DFT results

| formula | space group | functional | result | experimental value |
|---|---|---|---|---|
| CdTiO3 | P21/c | r2SCAN meta-GGA | ρ_calc 5.80 g/cc; cohesive energy per atom 5.34 eV atom⁻¹ | CdTiO3 (orthorhombic, Pnma): density = 6.5 g/cm³ (298 K) |
| KSrPd2Ge2 | No. 4 | r2SCAN meta-GGA | magnetic moment 0.0 μ_B/atom | - |